Compound & System & Method & Remark & Result \\
\hline
CH$_3$CH$_2$C(O)CHCCC* + O* → CH$_3$CHC(O)CHCCC* + OH* on Ir(211) & - & harmonic transition-state theory on RPBE//rev-vdW-DF2 & - & base-10 logarithm of the per-site forward rate constant in s⁻¹ at 200 °C and unit coverages -6.3; base-10 logarithm of the per-site forward rate constant in s⁻¹ at 300 °C and unit coverages -3.0; base-10 logarithm of the per-site forward rate constant in s⁻¹ at 400 °C and unit coverages -0.7; base-10 logarithm of the per-site reverse rate constant in s⁻¹ at 300 °C and unit coverages 0.1 \\
the reaction Ru(cymene)(chd)* → Ru(cyclo[C(CH(CH2)(CH3))CHCHC(CH3)CHCH])(chd)* + H* on Ru(10-15) & chd: 1,3-cyclohexadiene, cymene: p-cymene & harmonic transition-state theory on r2SCAN+rVV10//rev-vdW-DF2 & the same calculation in rev-vdW-DF2 missed its lab check on barriers & log10(k$_f$/s⁻¹) at 200 °C 6.8; log10(k$_f$/s⁻¹) at 300 °C 7.8; log10(k$_f$/s⁻¹) at 400 °C 8.5; base-10 logarithm of the per-site reverse rate constant in s⁻¹ at 300 °C and unit coverages 7.1; log₁₀ of the surface reaction probability per collision from the gas phase at 300 °C 0.0 \\
reaction HCOOH* → HCO* + OH* on Mo(110) precovered with 1.7 PhEt per nm² & 1.75 nm² cell, PhEt: ethylbenzene & harmonic transition-state theory on optB88-vdW//rev-vdW-DF2 & the same calculation in rev-vdW-DF2 missed its lab check on clean surfaces' barriers; the search may have missed a lower arrangement of the layer & log10(k$_f$/s⁻¹) at 200 °C 10.0; log10(k$_f$/s⁻¹) at 300 °C 10.6; log10(k$_f$/s⁻¹) at 400 °C 11.1; base-10 logarithm of the per-site reverse rate constant in s⁻¹ at 300 °C and unit coverages -1.9 \\
surface reaction RhCl3(ads) + B(ads) → RhCl2(ads) + BCl(ads) on Rh(111) & - & harmonic transition-state theory on rev-vdW-DF2 & this method missed its lab check on barriers & base-10 logarithm of the per-site forward rate constant in s⁻¹ at 200 °C and unit coverages 7.8; base-10 logarithm of the per-site forward rate constant in s⁻¹ at 300 °C and unit coverages 8.6; base-10 logarithm of the per-site forward rate constant in s⁻¹ at 400 °C and unit coverages 9.2; base-10 logarithm of the per-site reverse rate constant in s⁻¹ at 300 °C and unit coverages 3.8 \\
SiI$_3$CH$_3$* fragmentation step giving CH$_3$* + SiI$_3$* on an Cu(111) slab & - & harmonic transition-state theory on optB88-vdW//rev-vdW-DF2 & the same calculation in rev-vdW-DF2 missed its lab check on barriers; the path may rise further; only an estimate, as no saddle converged; further bonds break past the saddle & log10(k$_f$/s⁻¹) at 200 °C 11.8; log10(k$_f$/s⁻¹) at 300 °C 11.8; log10(k$_f$/s⁻¹) at 400 °C 11.9; base-10 logarithm of the per-site reverse rate constant in s⁻¹ at 300 °C and unit coverages 11.0; log₁₀ of the surface reaction probability per collision from the gas phase at 300 °C 0.0 \\
SiCl$_2$I$_2$* dissociation to SiCl$_2$I* + I* over the hexagonal MoSi$_2$(10-11) surface with Si termination & - & harmonic transition-state theory on RPBE//rev-vdW-DF2 & the surface itself rearranges; the reactant is unbound in this method, so this means little & log10(k$_f$/s⁻¹) at 200 °C 4.1; log10(k$_f$/s⁻¹) at 300 °C 5.5; log10(k$_f$/s⁻¹) at 400 °C 6.6 \\